Simulation summary

| Crystal | Symmetry | System | Theory | Mean distance to the nearest neighbour [Å] | Distance between the film's outermost nuclei [Å] | Shortest distance between two atoms [Å] |
|---|---|---|---|---|---|---|
| copper indium aluminum oxide (Cu3In2AlO6) | C2/m, no. 12 | (100) facet, slab thickness = 21.1 Å | GGA-PBEsol | 1.878 | 20.52 | 1.784 |